DFT results

Formula & Symmetry & Theory & Formation energy [eV/atom] \\
\hline
LiCuO2 & P2_1/m, no. 11 & r²SCAN+U & -1.2 \\
HfGaGe & Cmcm, no. 63 & DFT (r2SCAN) & -0.5 \\
Hf2NSe2 & R-3m, no. 166 & vdW-DF-cx & -1.5 \\
Sb2TeSe2 & R3m & r²SCAN+rVV10 & -0.2 \\
Ba2NdFeO6 & Fm-3m, no. 225 & r²SCAN+U & -2.6 \\
OsC3O3ClF & P31 & PBE0 & -1.0 \\
CaMgW2O8 & P-4n2 & PBE0 & -2.5 \\
CsAlAs2SeS4 & P1, no. 1 & DFT (r2SCAN) & -0.8 \\